Simulation summary

Q: What does rev-vdW-DF2 give for the (11-20) face of CsRbPtC2 (space group P3m1) (thickness t = 11.0 Å)?
A: The theoretical lowest direct bandgap is 0.989 eV.

Q: What does r2SCAN meta-GGA give for BaScP2O8 (space group P-3m1)?
A: The cell length a is 5.277 Å and the unit cell dimension c is 7.426 Å.

Q: What does r2SCAN meta-GGA give for a neutral arsenic vacancy defect (VAs) (site 1 of 3) in Ca2Pt3CuAs4 (space group P-4m2) (30-atom supercell, referenced to the pure elements) (remark: doubtful)?
A: The defect formation energy is 0.6 eV.

Task: estimate the HSE03 result for Sr2Pt4GaAl3 (space group C222).
Answer: density of states within about 0.4 eV of the Fermi energy 0.408 states/eV per atom

Task: estimate the DD-r2SCANH result for tellurium replacing selenium (TeSe) (site 3 of 4) in SiSe2 (space group P21/c) (substituted fraction x = 1/32).
Answer: theoretical widest DOS gap near the Fermi level EF 3.511 eV and theoretical gap between the highest occupied and lowest unoccupied levels 3.511 eV
In the lab, undoped SiSe2 (phase not stated) shows a band gap of 2.4 eV.

Task: estimate the r2SCAN meta-GGA result for a neutral sulfur vacancy defect (VS) (next to 1 As and 2 In) in a sheet of InAsS3 (20-atom supercell, referenced to the pure elements).
Answer: defect formation energy 1.7 eV

Q: What does DFT-LDA give for Mn substituting for Mo in β-MoGe2 (space group I4/mmm) (1 in 9) (remark: doubtful: it includes the strain energy of another functional's geometry)?
A: The substitution energy is 1.2 eV.

Task: estimate the HSE06 hybrid DFT result for RuAg2O2F4 (space group C2/m) (remark: doubtful: it includes the strain energy of another functional's geometry).
Answer: E_form -1.1 eV atom⁻¹